Task: estimate the PBE0-D3(BJ) on r²SCAN+rVV10 geometries result for the reaction Si-O + HBr → Si-Br + H-O of one molecule with one Si-O bond in normal-density amorphous SiO2 generated by bond switching (site selected for a low-lying product state, Si–O distance 1.63 Å, first shell of 4 O for the attacked Si and 2 Si for the leaving O, Si–O–Si = 133°) (remark: the same calculation in r2SCAN+rVV10 missed its lab check on reaction energies; the glass is a bond-switching model).
Answer: ΔE_r with respect to the isolated gas molecule and the empty glass host (exothermic if < 0) -0.20 eV

Q: What does r²SCAN on r²SCAN+rVV10 geometries give for the reaction La-O + H2O → La-OH + H-O of one molecule with one La-O bond in non-crystalline La2O3 (lowest among the bonds of this kind examined) (remark: the same calculation in r2SCAN+rVV10 missed its lab check on reaction energies; a learned potential made the glass; the search is unsure in glasses with a metal; the attacked bond doesn't fully break)?
A: The ΔE_r with respect to the isolated gas molecule and the empty glass host (exothermic if < 0) is -1.90 eV.

Task: estimate the RPBE//rev-vdW-DF2 result for HCOOH* → CHOH* + O* on Ir(111) already carrying 7.8 × 10¹⁴ Cl adatoms/cm² (A = 1.03 nm²) (remark: not checked against measurements; the layer rearranges into a higher form than its reference, and a lower one may exist; the search may have missed a lower arrangement of the layer).
Answer: reaction energy E_rxn, non-interacting separate adsorbates 1.76 eV

Q: What does optB88-vdW//rev-vdW-DF2 give for the dissociation of adsorbed N2O to adsorbed NO and N on Rh(111) with 1.9 preadsorbed acetylacetonate ligands per nm² (1.57 nm² cell, acac: acetylacetonate) (remark: not checked against measurements)?
A: The reaction energy E_rxn, non-interacting separate adsorbates is -1.83 eV.

Q: What does RPBE//r²SCAN+rVV10 give for the reaction BCl* → B* + Cl* (decomposition of an adsorbed fragment; the group's Cl moves to a surface Ge atom that is two bonds from its site) bridging the two atoms of one dimer (Ge and Ge) on otherwise clean Ge(001)-2×1 (2.56 nm² cell) (remark: not checked against measurements)?
A: The energy of the products relative to the reactants is 0.09 eV.

Task: estimate the r²SCAN+rVV10//rev-vdW-DF2 result for the reaction CH2N* → CH2* + N* on Al-terminated D023-ZrAl3(110) (remark: not checked against measurements).
Answer: reaction energy E_rxn, non-interacting separate adsorbates -0.70 eV

Q: What does r²SCAN+rVV10 give for the etch step (*N)2(*NH)SiF + HF(g) → (*N)(*NH)SiF2 + *NH (HF breaking the Si-N back bond (to *N)) on Si3N4 (amorphous, surface NH2: 4.3 nm⁻², surface NH: 4.3 nm⁻²) (cleavage of the 1.78 Å bond of the Si initially coordinated by F at 1.61 Å and N at 1.70, 1.78 and 1.82 Å, cell area 1.16 nm²) (remark: not checked against measurements; its edge-sharing tetrahedra may be unusually reactive; one patch of a glass that a learned potential made; one site of one small amorphous model; the surface is metastable, as it has a lower form)?
A: The reaction energy from separated reactants to product is -1.39 eV.

Task: estimate the optB88-vdW//rev-vdW-DF2 result for the reaction Pt(cyclo[CH2CH2CHCHCH2CHCHCH])* → Pt* + cyclo[CH2CH2CHCHCH2CHCHCH]* on Pt(111) (remark: this method puts whole depositions too far uphill).
Answer: reaction energy E_rxn, non-interacting separate adsorbates 0.56 eV

Q: What does rev-vdW-DF2//r²SCAN+rVV10 give for the ligand transfer F* + Al(CH3)3 → CH3* + AlF(CH3)2, which hands CH3 to a top Mg atom (originally bonded to 5 F; already with 1 CH3 in place of as many F) on MgF2(110) (1.58 nm² cell) (remark: not checked against measurements; a state may be metastable)?
A: The overall reaction energy for the lowest-energy surface structure found, separated reactants to separated products is 1.46 eV.

Task: estimate the rev-vdW-DF2 result for dissociation of adsorbed CH3CHO into CH3CO* and H* on Al-terminated NiAl(100) (remark: not checked against measurements).
Answer: reaction energy E_rxn, non-interacting separate adsorbates -0.29 eV

Q: What does RPBE//rev-vdW-DF2 give for the reaction Al(N(CH3)2)2(acac)* → Al(N(CH3)2)(acac)* + N(CH3)2* on Al-terminated Ni2Al3(10-11) (acac: acetylacetonate) (remark: this method puts whole depositions too far uphill)?
A: The reaction energy E_rxn, non-interacting separate adsorbates is -0.41 eV.

Task: estimate the r²SCAN+rVV10//rev-vdW-DF2 result for the reaction SiBr2I* → SiBr2* + I* on Mo/Si-terminated tetragonal MoSi2(110) (remark: not checked against measurements).
Answer: reaction energy E_rxn, non-interacting separate adsorbates -0.27 eV